Calculated properties

a collision-limit estimate on ωB97M-V//PBE0-D3(BJ) predicts that the gas-phase reaction TiH3 → TiH2 + H (remark: not checked against measurements) has a maximum possible log10 k∞ at 200 °C, k∞ in s⁻¹ of -11.1, a maximum possible log10 k∞ at 300 °C, k∞ in s⁻¹ of -6.3 and a maximum possible log10 k∞ at 400 °C, k∞ in s⁻¹ of -2.9.
HSE06-D3//r²SCAN+rVV10 predicts that HexSH adsorbed on hydroxylated monoclinic ZrO2(-111), with 4.5 bridging OH per nm² (coverage 0.75 per nm², reacted: split into C6H13S (on Zr) and H (on O), 1 S-H bond opened) (remark: not checked against measurements; other products may be lower) has an E_ads for reactive adsorption from the gas phase (negative if exothermic) of -1.63 eV.